Calculated properties

crystal & symmetry & method & magnetization M [μ_B/atom] \\
\hline
triclinic Sr$_8$Ca$_8$Y$_7$Ru$_8$O$_{45}$(BO$_3$) & P1 & r2SCAN meta-GGA & 0.00 \\
monoclinic AlSi$_2$B$_2$O$_5$N$_2$(OH) & C2 & r2SCAN meta-GGA & 0.00 \\
Lu6ThPdGe2Si10 & Pm & r2SCAN meta-GGA & 0.00 \\
orthorhombic Pb$_2$Ti$_3$O$_8$ & Pbam & r2SCAN meta-GGA & 0.00 \\